GaP0.625As0.375/Ga0.5625In0.4375As heterostructure on a (110) GaAs substrate by HSE06 with spin–orbit coupling -> conduction band discontinuity ΔEc (positive if higher in Ga0.5625In0.4375As) -0.472 eV, valence band discontinuity ΔEv (positive if higher in GaP0.625As0.375) -0.414 eV, calculated band gap Eg of GaP0.625As0.375 1.691 eV, calculated band gap Eg of Ga0.5625In0.4375As 0.804 eV
P21/c Ca3WO6(001) on Pnma CuSbS2(001) by r2SCAN+rVV10 -> separation work 0.83 J/m^2, shortest distance across the interface 1.93 angstrom, potential step due to the interface dipole -1.32 eV
LaPt2(111) [Fd-3m] deposited on InGaN2(010) [Pmc21] [wurtzite (10-10)] by r2SCAN+rVV10 with HSE06 band edges (remark: this method failed a lab check: a barrier's change between two metals on one substrate) -> electron Schottky barrier 0.34 eV, hole Schottky barrier 1.25 eV
amorphous Sc2Si2O7 on Ge by dielectric-dependent PBE0 (remark: a learned potential made the glass; this method failed its lab check) -> calculated gate dielectric bandgap 7.461 eV
interface between PtGe2 and CdS(10-10) by r2SCAN with HSE06 band edges (remark: this method failed a lab check: a barrier's change between two contacts on one III–V crystal; this method failed a lab check: a barrier's change between two nitrides or other such compounds on Si or Ge) -> electron Schottky barrier 0.39 eV, hole Schottky barrier 1.77 eV
interface between YSe and SiGe(110) by r²SCAN -> interface energy E_int 0.39 J/m^2
NiGe(101) [Pnma] with a PtSi(100) [Pnma] overlayer by r2SCAN+rVV10 -> separation work 2.81 J/m^2, shortest distance across the interface 2.19 angstrom, contact potential difference 0.32 eV
Rb2Se(110) [Fm-3m]/AlInAs2(112) [P-4m2] [zincblende (110)] heterojunction by r2SCAN+rVV10 with HSE06 band edges -> valence band discontinuity ΔEv (positive if higher in Rb2Se) -1.32 eV, conduction band discontinuity ΔEc (positive if higher in Rb2Se) -0.08 eV
CaTiO3(001) [Pnma] with a Ge(110) [Fd-3m] overlayer by r2SCAN+rVV10 -> separation work 1.14 J/m^2, shortest distance across the interface 1.92 angstrom, potential step due to the interface dipole 1.30 eV
P4/mmm Sr2Nb5O9(001) on Pbcn Rh2S3(100) by r2SCAN+rVV10 -> shortest distance across the interface 2.61 angstrom, potential step due to the interface dipole -3.61 eV
interface between YNi3 and AlAs(001) by r²SCAN -> interface energy E_int 0.04 J/m^2
MgF2(101) [P42/mnm] with an AlInN2(110) [Pmc21] [wurtzite (10-10)] overlayer by r2SCAN+rVV10 -> separation work 0.77 J/m^2, shortest distance across the interface 1.83 angstrom, potential step due to the interface dipole -0.19 eV